DFT results

compound	space group	functional	remark	result
Cu<sub>4</sub>Au<sub>5</sub>In	No. 123	r2SCAN	-	electric field gradient V<sub>zz</sub> at In -2.90 ×10²¹ V/m²; asymmetry parameter η of the In EFG tensor 0.00; magnitude of the In quadrupole coupling constant 54.1 MHz; highest-frequency In NQR line 9.02 MHz
Bi(TeO<sub>3</sub>)F	No. 11	r2SCAN	-	calculated smallest direct gap 3.72 eV; calculated SOC-corrected band gap 3.30 eV
BaAu<sub>3</sub>Ge	No. 129	r2SCAN	-	electronic DOS at the Fermi energy 0.49 per eV per atom
AgPdO<sub>3</sub>	No. 65	r2SCAN	-	B<sub>0</sub> 178 GPa
HfTi<sub>5</sub>	No. 71	r2SCAN	-	calculated band gap E<sub>g</sub> 0.00 eV
CaPtGe<sub>2</sub>	No. 71	r2SCAN	-	mean Bader effective charge Q<sub>B</sub> of Ca 1.41 e; mean Bader effective charge Q<sub>B</sub> of Pt -1.28 e; mean Bader effective charge Q<sub>B</sub> of Ge -0.07 e
V<sub>4</sub>WRu<sub>5</sub>	No. 123	r2SCAN	-	orbital-resolved DOS at E<sub>F</sub> for V 3d (eV⁻¹ per V atom) 1.43; orbital-resolved DOS at E<sub>F</sub> for W 5d (eV⁻¹ per W atom) 0.58; orbital-resolved DOS at E<sub>F</sub> for Ru 4d (eV⁻¹ per Ru atom) 0.62
Co<sub>2</sub>Ni<sub>3</sub>Pt<sub>3</sub>	No. 71	r2SCAN	-	mean Bader effective charge Q<sub>B</sub> of Co 0.41 e; mean Bader effective charge Q<sub>B</sub> of Ni 0.30 e; mean Bader effective charge Q<sub>B</sub> of Pt -0.57 e
Nb2Au	P4/nmm	r2SCAN	metallic, and in good metals electrons carry most of the heat	electronic heat conductivity λ<sub>e</sub> at 300 K by the Wiedemann–Franz–Lorenz law 25 W/m-K; B/G ratio 4.83; longitudinal acoustic velocity 4.48 km s⁻¹; shear wave velocity 1.80 km s⁻¹; average elastic wave velocity v<sub>m</sub> 2.04 km s⁻¹; Debye temperature θ<sub>D</sub> 233 K; κ<sub>L</sub>,min 0.66 W/m-K
BaV(SO4)2	R-3	r2SCAN+U	-	calculated change in the smallest direct energy gap per unit volumetric strain -0.45 eV; d(log moment)/d(log volume) 0.00; incompressibility K 57.7 GPa
Cs<sub>2</sub>BaPu<sub>2</sub>O<sub>7</sub>	No. 139	r2SCAN	-	E<sub>f</sub> -2.84 eV atom⁻¹
Sc<sub>2</sub>AsS	No. 166	r2SCAN	-	ε<sub>2</sub> at 0.5 eV excluding the intraband (Drude) term 3.0; ε<sub>2</sub> at 0.75 eV excluding the intraband (Drude) term 1.0; ε<sub>2</sub> at 1 eV excluding the intraband (Drude) term 0.68; ε<sub>2</sub> at 1.25 eV excluding the intraband (Drude) term 0.94; ε<sub>2</sub> at 1.5 eV excluding the intraband (Drude) term 2.3; ε<sub>2</sub> at 2 eV excluding the intraband (Drude) term 5.1